Computed values

When a C atom (bonded to 2 C and N) of intact adsorbed aniline on bare, unpassivated (0001) surface of the α polymorph of Al2O3 (adsorbate coverage of 0.73 per nm²) is calculated with HSE06 ΔSCF on r2SCAN+rVV10 geometries (remark: not checked against measurements), the shift in carbon 1s binding energy from that of carbon bonded to nitrogen and 2 carbon atoms in aniline vapour is 0.65 eV.

When gaseous H2 (10 Pa in N2 diluent (100 Pa)) is calculated with unimolecular rate theory on r2SCAN-D4//PBE0-D3(BJ) (remark: the same calculation in ωB97M-V missed its lab check on main-group rates), the common logarithm of the upper bound to the total one-step unimolecular thermal decomposition rate in s⁻¹ at 100 °C is -51.9, the common logarithm of the upper bound to the total one-step unimolecular thermal decomposition rate in s⁻¹ at 200 °C is -39.4, the common logarithm of the upper bound to the total one-step unimolecular thermal decomposition rate in s⁻¹ at 300 °C is -31.3 and the common logarithm of the upper bound to the total one-step unimolecular thermal decomposition rate in s⁻¹ at 400 °C is -25.6.

We ran PBEsol ΔSCF on r2SCAN+rVV10 geometries on a surface Si atom (bonded to 3 Si, and to C of the adsorbate; 0.5 Å below the adsorbate-free surface's top heavy atom) beside intact adsorbed Cr(CO)6 on bare Si(100), with buckled dimers (p(2×2)) (coverage 0.85 per nm²) (remark: its lab check passed, but had no case like this) and found that its Si 2p3/2 core-electron binding energy (CEBE) from the adsorbate-free substrate's vacuum level on a scale anchored to one measured line is 104.38 eV and its ΔBE(Si 2p3/2) vs. the substrate peak is 0.04 eV.

We ran transition-state theory on rev-vdW-DF2//r2SCAN+rVV10 on the reaction N-H* + Hf(MeCp)2Me2 → N-Hf(MeCp)2Me* + CH4 (Hf(MeCp)2Me2 = dimethylbis(methylcyclopentadienyl)hafnium) on amorphous Si3N4 with surface densities of 4.3 NH2 and 4.3 NH per nm² (2.33 nm² surface unit cell, gas-phase pressure of 10 Pa) (remark: this method missed its lab check on sticking probabilities; its edge-sharing tetrahedra may be unusually reactive; one patch of a glass that a learned potential made; the slab has a lower form) and found that its Arrhenius activation energy at 250 °C, relative to the adsorbed state is 0.92 eV, its log10(k/s⁻¹) from the adsorbed state at 250 °C is 1.9, its log10 of the rate constant of the reverse reaction in s⁻¹ at 250 °C is -11.7 and its log10 of the reactive uptake coefficient at 250 °C is -9.8.

When a Zn atom (neighbours O at 1.90, 1.93 and 1.93 Å; H at 1.71 Å; nearest metal In at 2.95 Å; 1.71 Å from the defect) at an O vacancy holding one H (charge -1; as H on metal; the missing O was bonded to 2 In and 2 Zn; nearest metals Zn at 1.9 Å, In at 2.1 Å, In at 2.1 Å, Zn at 2.5 Å and In at 3.2 Å) in a-InGaZnO (In:Ga:Zn = 5:1:6) is calculated with r²SCAN (remark: such values missed their lab check; a learned potential made the glass; it may ionize in a larger cell; metals trap two of the electrons, and in HSE06 such forms are almost never as stable as charge +1), the nuclear quadrupole coupling constant C_Q of ⁶⁷Zn is 19.5 MHz and the quadrupolar asymmetry parameter ηQ is 0.70.

We ran HSE06 on r2SCAN geometries on the twin lamella three spacings thick on (111) in InAs (F-43m) (both faces together, repeated every 53 Å) (remark: not checked against measurements; the cell has little or no gap) and found that its theoretical bandgap of the fault-free crystal is 0.345 eV.

We ran r2SCAN-D4//ωB97X-D3(BJ) on gaseous PFCl (name: chlorofluorophosphorus) (remark: not checked against measurements) and found that its VIE is 8.99 eV, its first adiabatic ionization energy is 8.83 eV, its EA_v is 0.77 eV, its adiabatic electron affinity is 1.02 eV and its vertical electron detachment energy of the anion is 1.22 eV.

We ran scalar-relativistic CCSD(T) on an isolated pair of neutral Kr and Xe atoms (lowest electronic state found, relative to the separate atoms) (remark: the same calculation in r2SCAN missed its lab check on noble gases' repulsion below 80 eV) and found that its interaction energy ΔE_int at 0.35 Å is 7735.5 eV, its interaction energy ΔE_int at 0.4 Å is 5339.9 eV, its interaction energy ΔE_int at 0.7 Å is 988.2 eV, its interaction energy ΔE_int at 0.8 Å is 605.2 eV, its interaction energy ΔE_int at 0.9 Å is 387.4 eV and its interaction energy ΔE_int at 1 Å is 260.3 eV.

We ran GGA-PBEsol on tetragonal P42/nmc HfO2 with Eu substituting 12.5% of the cation sites and charge-compensating vacancies on 3.12% of the O sites (zero external stress, random alloy modelled by one Hf28Eu4O62 SQS) (remark: not checked against measurements; the tetragonal cell is distorted, and is tetragonal only on average) and found that its shortest axis of the pseudocubic unit cell is 5.118 Å, its intermediate pseudocubic lattice constant is 5.118 Å and its longest pseudocubic lattice parameter is 5.137 Å.

When gaseous Sb(SiMe3)3 is calculated with PBE0-D3(BJ), the Sb-L bond length (L bound through Si) is 2.568 Å, the IAO atomic charge at the Sb centre is -0.20 e and the Bader charge of the central Sb atom is -0.45 e.

When Lu2MgGe2 (#127) (geometry optimized at the r²SCAN level) is calculated with r2SCAN + spin-orbit coupling + Boltzmann transport with a constant mean free path (remark: the same calculation in r2SCAN missed its lab check), the Hall carrier concentration nH at 295 K (from the magnitude of the mean RH) is 1.62 ×10²² cm⁻³ and the μH(295 K) per nm of mean free path is 1.18 cm2/V·s.

When the reaction O-H* + MoO2Br2 → O-MoO2Br* + HBr at a full inhibitor layer of (dimethylamino)trimethylsilane (bound by SiMe3(NMe2) + H* → SiC3H9* + C2H7N; 2.8 per nm²) on amorphous SiO2 with 4.1 OH per nm² (1.45 nm² cell, gas at 10 Pa) is calculated with transition-state theory on rev-vdW-DF2//r2SCAN+rVV10 (remark: not checked against measurements; one patch of a glass that a learned potential made; the slab has a lower form; with estimated vibrations), the Arrhenius activation energy at 400 °C, relative to the adsorbed state is 1.37 eV, the log10(k/s⁻¹) from the adsorbed state at 400 °C is 1.7, the log10 of the rate constant of the reverse reaction in s⁻¹ at 400 °C is 5.9 and the log10 of the reactive uptake coefficient at 400 °C is -13.6.

We ran optB88-vdW//rev-vdW-DF2 on the reaction CH3C(CH2)(CH3)N* → CH3C(CH3)N* + CH2* on Si-terminated TaSi2(10-12) (remark: the same calculation in rev-vdW-DF2 missed its lab check; the barrier may be far too high, as the path may not begin at the reactant's lowest pose) and found that its activation energy (Ea) relative to the adsorbed reactant state is 1.40 eV.

We ran scalar-relativistic Hartree-Fock on a free pair of neutral lithium and sodium atoms (lowest-energy spin-unrestricted solution found) (remark: unlike r2SCAN's) and found that its net number of unpaired electrons at 0.1 Å is 2, its net number of unpaired electrons at 0.125 Å is 2, its net number of unpaired electrons at 0.15 Å is 2 and its net number of unpaired electrons at 0.45 Å is 2.

When dichlorodimethylsilane adsorbed on bare Ru(0001) (1.01 nm² cell) is calculated with transition-state theory on rev-vdW-DF2//r2SCAN+rVV10 (remark: this method missed its lab check on desorption), the Arrhenius desorption activation energy of the intact molecule at 250 °C is 0.58 eV, the log10 of the first-order rate constant for molecular desorption in s⁻¹ at 150 °C is 9.4, the log10 of the first-order rate constant for molecular desorption in s⁻¹ at 250 °C is 10.7, the log10 of the first-order rate constant for molecular desorption in s⁻¹ at 350 °C is 11.6 and the log10 of the first-order rate constant for molecular desorption in s⁻¹ at 450 °C is 12.2.

When an O atom (in CO; bonded to C) of reacted Mo(CO)6 (split into C5MoO5 (on W) and CO (on W)) on clean (110) surface of tungsten (adsorbate coverage of 0.88 per nm²) is calculated with r2SCAN ΔSCF on r2SCAN+rVV10 geometries (remark: not checked against measurements; other products may be lower), the core-level shift (CLS) of O 1s, after addition of the surface's pre-adsorption work function, with respect to O bound to C in the free hexacarbonylmolybdenum(0) molecule is -3.90 eV, the initial-state part of the O 1s shift (relative to O bonded to C in gaseous hexacarbonylmolybdenum, after adding the adsorbate-free surface's work function) is -0.92 eV and the final-state (screening) part of the O 1s shift (relative to O bonded to C in gaseous hexacarbonylmolybdenum, after adding the adsorbate-free surface's work function) is -2.98 eV.

We ran optB88-vdW//rev-vdW-DF2 on the reaction of adsorbed NH3 with adsorbed O to form adsorbed NH2 and adsorbed OH on the Al-terminated (100) facet of RuAl (remark: the same calculation in rev-vdW-DF2 missed its lab check; a lower minimum lies just before the saddle; the top lies below the separated reactants or products) and found that its activation energy Ea (reference: reactants adsorbed separately) is -0.20 eV.

We ran r2SCAN on r2SCAN+rVV10 geometries on an unsupported (001) nanosheet comprising 6 cationic layers of orthorhombic Pca21-HfO2 (c polar, 52 Å² 1×2 cell, 2 × (OH⁻ on the P+ surface, H⁺ on the P− surface), 2 Nd replacing Hf in the outermost cation layer at P−, 1 oxygen vacancy per cell) (remark: not checked against measurements; sensitive to the arrangement of H) and found that its change in vacuum-level offset upon doping (positive-polarization face minus negative-polarization face) is 0.29 eV.

We ran r2SCAN+rVV10 with HSE06 band edges on the F_i defect in trigonal Te (#152) (remark: a lower state may be missing; this method missed its lab check) and found that its most positive thermodynamically stable charge state is 1 e and its lowest thermodynamically stable charge state is -1 e.

When a C atom (in CH3Ga; bonded to 3 H and Ga) of reacted GaMe3 (split into CH3Ga (on Mo) and 2 × CH3 (on Mo)) on bare Mo(110) (coverage 0.89 per nm²) is calculated with r2SCAN+rVV10 (remark: other products may be lower), the carbon–hydrogen bond length is 1.09 Å, the carbon–gallium bond length is 1.96 Å and the Δz above the uppermost heavy atom of the adsorbate-free surface is 4.0 Å.

We ran r²SCAN on oxygen vacancy in 2:3:1 amorphous In-Ga-Zn oxide (In:Ga:Zn cation ratio) (realization no. 4 of the 174-atom cell) (remark: a learned potential made the glass; not checked against measurements) and found that its mean energy over all O sites relative to the most stable form found, charge +2, each only locally relaxed is 1.74 eV and its standard deviation of the energy over all O sites at charge +2, each only locally relaxed is 0.66 eV.

When the gas-phase dissociative electron attachment e⁻ + Sb(vinyl)Cl2 → Sb(vinyl)Cl + Cl⁻ is calculated with CCSD(T)//ωB97X-D3(BJ) (remark: not checked against measurements), the thermochemical threshold at 0 K is -0.18 eV.

We ran ωB97M-V//r2SCAN+rVV10 on the reaction Ga(OCH3)3* + 3 H* (on O) → Ga vacancy holding 3 H + Ga(OCH3)3(g) at a top Ga atom (originally bonded to 3 O) on adsorbate-free β-Ga2O3(010) (1.37 nm^2 surface supercell) (remark: not checked against measurements; the surface is metastable, as it has a lower form) and found that its desorption energy of the etching product is 5.15 eV.

We ran scalar-relativistic r2SCAN on a free pair of neutral helium and aluminum atoms (lowest electronic state found, head-on collision, vs. center-of-mass energy) (remark: not checked against measurements) and found that its minimum approach distance at an energy of 1000 eV is 0.1589 Å and its minimum approach distance at an energy of 3000 eV is 0.0783 Å.